{"compound": "Li4WO5", "space_group": "P-1", "method": "r2SCAN", "heat of formation [eV/atom]": -2.39}
{"compound": "Bi2MgS4", "space_group": "C2/m", "method": "r2SCAN", "heat of formation [eV/atom]": -0.79}
{"compound": "FePd2Se2", "space_group": "Ibam", "method": "r2SCAN", "heat of formation [eV/atom]": -0.26}
{"compound": "Ba2FeGe2O7", "space_group": "P-42_1m", "method": "r2SCAN+U", "heat of formation [eV/atom]": -2.42}
{"compound": "Hf3ZrO8", "space_group": "P1", "method": "r2SCAN", "heat of formation [eV/atom]": -3.77}
{"compound": "PbTi2O6", "space_group": "C2/m", "method": "r2SCAN", "heat of formation [eV/atom]": -2.52}
{"compound": "ZrRuGe", "space_group": "Ima2", "method": "r2SCAN", "heat of formation [eV/atom]": -0.85}
{"compound": "NdScO3", "space_group": "Pnma", "method": "r2SCAN", "heat of formation [eV/atom]": -3.79}